Task: estimate the r²SCAN on HSE06 geometries result for Ge on Ga's site next to Li on Ga's site in wurtzite GaN [P63mc] (charge +1, spin 1, about C1 symmetry, nucleus: Ga with 4 N at 1.92 to 1.96 Å, 1.94 Å from the atom with the most spin) (remark: the isotropic part lacks core polarization; in a test radical the isotropic part was over 25% off the all-electron value).
Answer: isotropic hyperfine parameter a(⁶⁹Ga) -51.0 MHz and anisotropic part (A∥ − a_iso)/2 of the ⁶⁹Ga hyperfine interaction 0.61 MHz